DFT results

- glassy Zr₃₃.₃₃O₆₆.₆₇, Pt interstitial, site average: HSE06 (remark: this method missed its lab check; a learned potential made the glass; often inside a band) vertical trap level above the valence band edge for q = +3 → +4 -0.43 eV, Ec − E_vert(+3→+4) 5.63 eV, vertical trap level above the valence band edge for q = +2 → +3 -0.02 eV, Ec − E_vert(+2→+3) 5.22 eV
- amorphous ZnSnO3, holes trapped by the film itself, mean over sites: HSE06 (remark: this method missed its lab check; a learned potential made the glass; only 1 of 6 sites gave a value) vertical trap level above the valence band edge for q = +1 → +2 -0.44 eV, Ec − E_vert(+1→+2) 2.96 eV
- glassy Te₃₃.₃₃O₆₆.₆₇, C interstitial, site average: HSE06 (remark: this method missed its lab check; a learned potential made the glass; only 1 of 6 sites gave a value) vertical trap level above the valence band edge for q = +4 → +3 3.15 eV, Ec − E_vert(+4→+3) 0.85 eV, vertical trap level above the valence band edge for q = +1 → +2 1.42 eV, Ec − E_vert(+1→+2) 2.45 eV, vertical trap level above the valence band edge for q = +1 → 0 2.60 eV, Ec − E_vert(+1→0) 1.30 eV
- glassy Hf₁₆.₆₇Si₁₆.₆₇O₆₆.₆₇, Au interstitial, site average: HSE06 (remark: this method missed its lab check; a learned potential made the glass; often inside a band) vertical trap level above the valence band edge for q = +1 → +2 -0.43 eV, Ec − E_vert(+1→+2) 6.39 eV
- amorphous TiO2, Ni on Ti's site, mean over sites: HSE06 (remark: this method missed its lab check; a learned potential made the glass; only 2 of 6 sites gave a value) vertical trap level above the valence band edge for q = -1 → 0 0.14 eV, Ec − E_vert(-1→0) 4.11 eV
- amorphous Hf2Si2O5N2, Se on O's site, mean over sites: HSE06 (remark: this method missed its lab check in oxides; a learned potential made the glass) vertical trap level above the valence band edge for q = +2 → +1 3.58 eV, Ec − E_vert(+2→+1) 0.76 eV, vertical trap level above the valence band edge for q = +1 → 0 2.24 eV, Ec − E_vert(+1→0) 2.10 eV
- a-In0.1429Ga0.1429Zn0.1429O0.5714, Mo_{In}, site average: HSE06 (remark: this method missed its lab check; a learned potential made the glass) vertical trap level above the valence band edge for q = +2 → +3 0.57 eV, Ec − E_vert(+2→+3) 2.12 eV, vertical trap level above the valence band edge for q = +1 → +2 1.21 eV, Ec − E_vert(+1→+2) 1.48 eV, vertical trap level above the valence band edge for q = 0 → +1 1.95 eV, Ec − E_vert(0→+1) 0.74 eV
- glassy Al₄₂.₈₆N₁₄.₂₉O₄₂.₈₆, Cu interstitial, site average: HSE06 (remark: this method missed its lab check in oxides; a learned potential made the glass; only 1 of 6 sites gave a value) vertical trap level above the valence band edge for q = +2 → +3 -1.16 eV, Ec − E_vert(+2→+3) 5.93 eV, vertical trap level above the valence band edge for q = +1 → 0 4.25 eV, Ec − E_vert(+1→0) -0.28 eV